Simulation summary

OsNbTa2 in Fm-3m, (110) face by RPBE (remark: on (110), with the saddle 0.10 eV below the gas) => barrier to splitting gaseous H2O in RPBE 0.00 eV
Ti4In2ON in P-3m1, (10-11) surface by RPBE (remark: on (10−11), with the saddle 0.20 eV below the gas) => barrier to splitting gaseous H2O in RPBE 0.00 eV
InZr2N MAX phase, (10-10) face by RPBE (remark: on (10−10), with the saddle 0.06 eV below the gas) => barrier to splitting gaseous H2O in RPBE 0.00 eV
Ti4N5 in I4/m, (001) face by RPBE (remark: on (001), with the saddle 0.12 eV below the gas) => barrier to splitting gaseous H2O in RPBE 0.00 eV
Ti4NbN4 in I4/m, (001) surface by RPBE (remark: on (001), O next to Ti, H to N and Ti) => barrier to splitting gaseous H2O in RPBE 0.32 eV, barrier to splitting adsorbed H2O in RPBE 0.62 eV, transition-state energy for splitting H2O in RPBE 0.32 eV
Ga3Ta in I4/mmm, (112) face by RPBE (remark: on (112), O next to Ta, H to Ga and Ta) => barrier to splitting gaseous H2O in RPBE 0.36 eV, barrier to splitting adsorbed H2O in RPBE 0.73 eV, transition-state energy for splitting H2O in RPBE 0.36 eV
PdNi3Ge4 in P21/m, (012) face by RPBE (remark: on (012), O next to Ge, H to Ni) => barrier to splitting gaseous H2O in RPBE 0.98 eV, transition-state energy for splitting H2O in RPBE 0.982 eV, energy of H2O's fragments side by side in RPBE 0.02 eV
Nb3Ta6Te2S3 in P21/m, (001) face by RPBE (remark: on (001), next to Nb) => barrier to splitting gaseous H2O in RPBE 0.58 eV, barrier to splitting adsorbed H2O in RPBE 0.95 eV, transition-state energy for splitting H2O in RPBE 0.581 eV, energy of H2O's fragments side by side in RPBE -0.52 eV
Ti3InN2 in P63/mmc, (10-10) face by RPBE (remark: on (10−10), next to Ti) => barrier to splitting gaseous H2O in RPBE 0.01 eV, barrier to splitting adsorbed H2O in RPBE 0.49 eV, transition-state energy for splitting H2O in RPBE 0.006 eV, energy of H2O's fragments side by side in RPBE -1.31 eV
NiSbSe in P213, (100) face by RPBE (remark: on (100), O next to Sb, H to Ni) => barrier to splitting gaseous H2O in RPBE 1.39 eV, transition-state energy for splitting H2O in RPBE 1.39 eV, energy of H2O's fragments side by side in RPBE 0.77 eV
SnAgEr in P63mc, (10-12) face by RPBE (remark: on the Sn side of (10−12), with the saddle 0.49 eV below the gas) => barrier to splitting gaseous H2O in RPBE 0.00 eV